First-principles data

Task: estimate the HSE06 ΔSCF on r²SCAN geometries result for Hf on Al's site next to a vacancy of O in alpha-Al2O3 (R-3c) (charge +1, atom: Al with 5 O at 1.84 to 1.99 Å, 1.9 Å from the defect) (remark: such values missed their lab check, which had only other elements).
Answer: Al 2p binding energy shift with respect to the pristine bulk -0.22 eV

Task: estimate the ωB97M-V//ωB97X-D3(BJ) result for the gas-phase protolysis TiBr3I + HI → TiBr2I2 + HBr (remark: this method missed its lab check on transition metals' reaction enthalpies).
Answer: heat of reaction ΔH at 298 K 13.2 kJ/mol, molar Gibbs energy change on reaction at 100 °C and a pressure of 1 bar 12.7 kJ/mol, molar Gibbs energy change on reaction at 200 °C and a pressure of 1 bar 12.8 kJ/mol, molar Gibbs energy change on reaction at 300 °C and a pressure of 1 bar 12.8 kJ/mol and molar Gibbs energy change on reaction at 400 °C and a pressure of 1 bar 12.9 kJ/mol